DFT results

## tantalum diarsenide [C2/m], neutral antisite Ta on the As sublattice (8-fold site), supercell of 36 atoms, under tantalum-rich conditions
optB88-vdW results
remark: doubtful: it includes the strain energy of another functional's geometry
energy of formation: 2.51 eV

## MgHg4Se5 [F222], As substituting for Se (site 1 of 3), 1 in 15
DFT-r2SCAN results
a-axis lattice constant: 6.121 Å
lattice parameter b: 6.155 Å
unit-cell edge length c: 30.61 Å
average distance from the dopant site to its 4 nearest neighbors: 2.563 Å
volume change per atom: -0.405 %

## cesium calcium iodide Cs2CaI4 [I4/mmm]
DFT-PBEsol results
Debye temperature from elastic constants: 103.8 K

## W2CoRh intermetallic [P1]
DFT-PBEsol results
near-Fermi-level density of states (DOS, window half-width ≈ 0.4 eV): 0.817 states/eV per atom

## NaAuPbSe2 [P2/c]
DFT-PBEsol results
hole effective mass (harmonic mean over directions): 0.461 m₀

## tin copper oxide Sn3CuO4, 2D sheet
DFT-HSE06 results
near-Fermi-level density of states (DOS, window half-width ≈ 0.4 eV): 0.074 states/eV per atom

## Sr2GeO4 [P21/c], Pd substituting for Ge, 1 in 4
SCAN+rVV10 results
calculated maximum bandgap in the neighbourhood of the Fermi energy: 1.426 eV
calculated energy gap between occupied and unoccupied states: 0.667 eV

## (100)-oriented silver tetrathioarsenate surface [I-42m], d_slab = 8.4 Å
optPBE-vdW results
ionization potential (IP): 6.00 eV

## indium gallium aluminum nitride In2GaAl3N6 [R3], substitutional C on the N site (site 2 of 4), sublattice concentration 1/24
DFT-r2SCAN results
a-axis lattice constant: 5.646 Å
unit-cell edge length c: 16.02 Å
average distance from the dopant site to its 4 nearest neighbors: 2.041 Å
volume change per atom: 0.500 %

## Ru2AuAl3, (110) film, about 11 Å thick (on the ordered crystal's own axes), with Mg for the outermost Al
DFT-PBEsol results
avg. NN distance r_NN: 2.571 Å
thickness excluding van der Waals radii: 9.676 Å
nearest-neighbor distance between a substituted site and the rest of the film: 2.607 Å

## strontium magnesium iodide SrMg2I6, 2D sheet
DFT-PBEsol results
ionization potential (IP): 6.48 eV

## vacancy-ordered double perovskite Rb2PdBr6 [Fm-3m], (110) surface, 7.3 Å film
DFT-HSE06 results
calculated smallest valence-to-conduction band gap at the same k-point: 2.009 eV

## (010)-oriented strontium zincate surface [Pna21], d_slab = 10.8 Å
optPBE-vdW results
remark: doubtful: it includes the strain energy of another functional's geometry
surface energy per unit area: 0.79 J m-2

## Na2ZrTeO6 [R-3], substitutional In on the Zr site, sublattice concentration 1/4
DFT-PBEsol results
remark: doubtful: the moment doesn't fit the electron count, so bands are partly filled on this k-mesh
R(589 nm): 11.47 %
n at 589 nm: 2.024
k (589 nm): 0.017
n at 193 nm: 1.638
k (193 nm): 0.856

## Ga2PAs [Pmc21], neutral P vacancy defect (site 1 of 2), supercell size: 32 atoms
DFT-HSE06 results
calculated maximum bandgap in the neighbourhood of the Fermi energy: 0.300 eV
experiment: undoped GaP0.5As0.5 (alloy, F-43m): band gap 2.05 eV

## yttrium bismuth scandium oxide Y5BiSc2O12 [P1]
DFT-PBEsol results
strong-absorption edge at α = 10 × 10⁴ cm⁻¹: 3.904 eV
R(589 nm): 15.01 %
n at 589 nm: 2.265
k (589 nm): 0.000
n at 193 nm: 2.456
k (193 nm): 1.350

## CaMnAsH [P4/nmm], (100) surface, 5.7 Å film
DFT (LDA) results
remark: doubtful: it includes the strain energy of another functional's geometry
surface energy per unit area: 1.42 J m-2

## TaVPd6 [P4/mmm], Zr substituting for Ta, 1 in 4
DFT-PBEsol results
energy of substitution: -1.48 eV

## La3Y2Au3 intermetallic [Immm], (010) face, d_slab = 8.0 Å
optPBE-vdW results
near-Fermi-level density of states (DOS, window half-width ≈ 0.2 eV): 1.348 states/eV per atom

## Rb2GeBr2I2 [I4/mmm]
PET-OMat-S+D3(BJ) (machine-learned potential) results
formation energy from the elements: -1.41 eV atom⁻¹

## calcium platinum copper phosphide Ca2Pt7CuP3 [I-4m2], neutral Pt vacancy defect (site 3 of 4), supercell size: 26 atoms
DFT-HSE06 results
near-Fermi-level density of states (DOS, window half-width ≈ 0.4 eV): 0.300 states/eV per atom

## BaRh2In, (10-10) film, about 12 Å thick (on the ordered crystal's own axes), with Ir for the outermost Rh
DFT-HSE06 results
calculated energy band gap: 0.00 eV

## Pd9ZnBi2 intermetallic [P4/mmm], neutral antisite Zn on the Pd sublattice (site 4 of 4), supercell size: 24 atoms
DFT-HSE06 results
near-Fermi-level density of states (DOS, window half-width ≈ 0.4 eV): 0.269 states/eV per atom

## CsCl-type MnPd, substitutional Ag on the Mn site, x_Ag = 25%
SCAN results
remark: not the ground state
near-Fermi-level density of states (DOS, window half-width ≈ 0.4 eV): 0.339 states/eV per atom
near-E_F spin polarization: -25.55 %
cell spin magnetic moment: 14.12 Bohr magnetons
maximum local spin moment: 4.223 Bohr magnetons

## strontium chromium oxide Sr3Cr2O8 [R-3m], neutral N interstitial defect, supercell size: 26 atoms
r2SCAN-L results
remark: doubtful: differences from other cells or methods may come from unequal k-meshes, smearings or other settings
maximum local spin moment: 0.746 Bohr magnetons

## Mg2Cd4Se5Te [P1], substitutional P on the Se site (site 5 of 5), sublattice concentration 1/20
r2SCAN+D3(BJ)-ATM results
remark: doubtful: it includes the strain energy of another functional's geometry
energy of substitution: 2.61 eV

## Ru2Co5 intermetallic [R-3m]
DFT-r2SCAN results
near-Fermi-level density of states (DOS, window half-width ≈ 0.2 eV): 0.931 states/eV per atom
near-E_F spin polarization: -42.15 %
maximum local spin moment: 1.977 Bohr magnetons

## (10-10)-oriented dihafnium silicide surface [P-62m], d_slab = 6.3 Å
v2-sregTM results
near-Fermi-level density of states (DOS, window half-width ≈ 0.2 eV): 1.278 states/eV per atom

## Ag2TeS [Cmc21], (100) surface, 11.1 Å film
DFT-PBEsol results
ionization potential (IP): 4.71 eV

## magnesium titanium carbide MgTi2C [R3m], substitutional N on the C site, sublattice concentration 1/7
DFT (LDA) results
near-Fermi-level density of states (DOS, window half-width ≈ 0.4 eV): 0.724 states/eV per atom

## SrAgBi intermetallic [F-43m], (110) face, d_slab = 5.0 Å
HISS+SOC results
E_vac − E_CBM: 2.73 eV

## Mg6SiO8 [Fm-3m], substitutional Au on the Mg site, sublattice concentration 1/12
DFT (LDA) results
remark: doubtful
cell spin magnetic moment: 0.499 Bohr magnetons
maximum local spin moment: 0.250 Bohr magnetons